According to MACE-MPA-0 (machine-learned potential), ordered NbSe₁.₇₅S₀.₂₅ (P3m1) (remark: doubtful: it includes the strain energy of another functional's geometry) has a ΔH_mix relative to NbSe₂ (P3̄m1) and NbS₂ (P3̄m1) of -5.507 meV atom⁻¹.